Computed values

PBEsol+DMFT gives CaIrO3-type iron sesquioxide (-0.8% biaxial strain in the (001) plane) a long-time d-shell moment in the paramagnet (maximum over sites) of 4.735 μ_B and a largest instantaneous d-shell magnetic moment of 4.759 μ_B.
PBEsol+DMFT predicts that PtMn (P4/mmm) (+3% biaxial strain in the (100) plane, other dimensions held) has a long-time d-shell moment in the paramagnet (maximum over sites) of 3.895 μ_B and a largest instantaneous d-shell magnetic moment of 4.004 μ_B.
PBEsol+DMFT gives Ba2PtNiZn6 (Fm-3m) a long-time d-shell moment in the paramagnet (maximum over sites) of 0.028 μ_B, a largest instantaneous d-shell magnetic moment of 0.858 μ_B and a quasiparticle mass enhancement factor m*/m_b of 1.018.
PBEsol+DMFT predicts that MnNi3Co2 (Amm2) has a long-time d-shell moment in the paramagnet (maximum over sites) of 2.414 μ_B and a largest instantaneous d-shell magnetic moment of 2.958 μ_B.